## a-In-Ga-Zn-O (In:Ga:Zn = 1:1:2) containing an O_i defect, at a site where it rests at charge 0 as a peroxide ion, with O bonded to Zn at 1.96 Å, In at 2.16 Å, and O bonded to Zn at 2.00 Å, Zn at 2.25 Å
HSE06 results
remark: a learned potential made the glass; not checked against measurements, and a related check on crystals missed; the RPA puts such levels lower in energy; one site in one model
transition level below conduction band (0/-2): 0.83 eV

## gas-phase dissociation TiCpBr → TiBr + Cp
PBE0-D3(BJ)//ωB97X-D3(BJ) results
remark: not checked against measurements
bond dissociation energy at 0 K: 4.55 eV

## dissociative electron capture by gaseous MoF2Cl3 to give MoFCl3 + F⁻
B2GP-PLYP-D3(BJ)//ωB97X-D3(BJ) results
remark: not checked against measurements
thermochemical threshold energy at 0 K: 0.20 eV

## cubic intermetallic NiAl [Pm-3m], self-supporting film (orientation (100), thickness 3 nm), 21 atomic layers, both faces Al-terminated, 300 K, current along [010]
PBEsol on rescaled r2SCAN geometries results
remark: not checked against measurements
ballistic conductance per width: 38.4 G₀/nm
ballistic conductance per cross-sectional area: 0.990 ×10¹⁵ S/m²
ratio to the bulk's ballistic conductance per area: 0.995
ratio to the bulk's conductivity (at the same constant relaxation time): 0.966

## solid Al2(NEt2)2(tBu)2H2, molecular crystal, space group P21/c, 2 formula units per primitive cell, hypothetical packing copied from the Ga analogue
rev-vdW-DF2 results
density: 1.028 g/cm³
lattice constant along the unique axis: 11.424 Å

## the aqueous cleavage of the Ge-O bond of Ge(OH)3-OGe(OH)3 (a cluster model of GeO2) by HBr, 3 further explicit waters, etchant at 1 mol/L, its parts already together, associative path
ωB97M-V/SMD//B3LYP-D4 results
remark: this method missed its lab check
Gibbs energy of the reactant complex relative to the separated reactants (25 °C): 1.8 kJ/mol
Gibbs energy of the first transition state relative to the separated reactants (Ge-Br forms, 25 °C): 30.9 kJ/mol
Gibbs energy of the first intermediate relative to the separated reactants (adduct, 25 °C): 23.1 kJ/mol
Gibbs energy of the second intermediate relative to the separated reactants (adduct, 25 °C): 19.6 kJ/mol
Gibbs energy of the third transition state relative to the separated reactants (Ge-O breaks, 25 °C): 35.6 kJ/mol
Gibbs energy of the product complex relative to the separated reactants (25 °C): 19.4 kJ/mol

## tetragonal La:ZrO2 (space group P42/nmc) with 6.25% La on the cation sublattice, 1.56% compensating vacancies on the O sublattice and sequential dopant filling of adjacent cation layers perpendicular to the polar phase's c axis, stress-free, Zr30La2O63 cell
PBEsol results
remark: the same calculation in r2SCAN+rVV10 missed its lab check
energy relative to the polar Pca21 phase: -3.8 meV per formula unit

## F/NH-terminated β-Si3N4(0001) (6.0 F/nm², 6.0 NH/nm²), etch step (*N)2SiF2 + HF(g) → (*N)SiF3 + *NH (HF breaking the Si-N back bond; once the site has reacted with 1 HF; the site also has a dative bond to *NH2), 1.50 nm² cell
HSE06-D3(BJ)//r2SCAN+rVV10 results
remark: one edge is a state of the slab's back; other bonds change too
calculated gap of the thin slab with its surface states (with the products adsorbed): 5.00 eV

## amorphous In-Ga-Zn-O (In:Ga:Zn = 2:1:3), In atom (bonded to 6 O; 3.39 Å from the defect) at interstitial H (charge -1; as H on metal; nearest metals Zn at 1.6 Å, Zn at 1.7 Å, In at 2.9 Å, In at 3.1 Å and Zn at 3.3 Å)
r²SCAN results
remark: not checked against measurements; a learned potential made the glass; usually not the lowest form at this charge; without the cell's charged background, about 0.2 eV higher per unit of positive charge; with the core hole its sign may differ
initial-state In 1s binding-energy shift (relative to its element's mean in the defect-free film): 0.26 eV
initial-state In 1s binding-energy shift (relative to the same atom without the defect): -0.09 eV

## aqueous Sc-O scission with the HF/H3O⁺ pair as the etchant (Sc(OH)2(H2O)-OSc(OH)2(H2O) cluster for Sc2O3), 3 further explicit waters, etchant at 1 mol/L, its parts already together, a path on which the metal first binds the new group
r2SCAN-D4/SMD//B3LYP-D4 results
remark: this method missed its lab check; the metal has fewer neighbors than in many solids, so may react far more easily than its film; the metal may hold too few waters; ωB97M-V's barriers on metals are below measured ones; forms with a further bridge, which can be much lower, were left out
Gibbs energy barrier at 25 °C (largest rise from the reactants or any minimum reached first): 50.8 kJ/mol
log10 of the Eyring rate per bond in s⁻¹ (25 °C, 1 mol/L of preassociated etchant): 3.9

## Ir(111) surface, no adsorbates or surface termination groups, reaction NH3 → NH2* + H* (dissociative adsorption), 1.02 nm² cell
RPBE//r2SCAN+rVV10 results
remark: r2SCAN+rVV10 missed its lab check on barriers
activation barrier (from the adsorbed state): 1.40 eV
transition-state energy (relative to the separated reactants): 0.73 eV
reverse barrier: 0.84 eV

## solution-phase binding step F⁻ + [GeF5(H2O)]⁻ ⇄ [GeF6]²⁻ + H2O (solvent: water)
LC-ωPBE-D3(BJ)/SMD//B3LYP-D4 with no outer waters results
remark: the same calculation in ωB97M-V/SMD missed its lab check; the method's mean absolute error on like measurements is 8.8 log units
log10 of the binding constant at 25 °C: 16.2